Calculated properties

With r2SCAN with half a core hole, we obtain for an O atom (neighbours Zn at 1.85 Å (which has 3 O), Ga at 1.92 Å (4 O), Zn at 2.14 Å (4 O), In at 2.41 Å (6 O); 1.92 Å from the defect) at an O vacancy (charge +2; the missing O was bonded to 1 Ga and 2 Zn; nearest metals Zn at 2.0 Å, Zn at 2.0 Å, Ga at 2.6 Å, Ga at 2.9 Å and In at 3.7 Å) in amorphous InGaZnO4 (remark: such values missed their lab check; a learned potential made the glass; includes a lasting rearrangement of the glass) a ΔE_onset (O K-edge XAS, relative to the same atom without the defect) of 0.48 eV and an O K-edge XAS centroid shift vs. the same atom in the defect-free structure of -0.09 eV.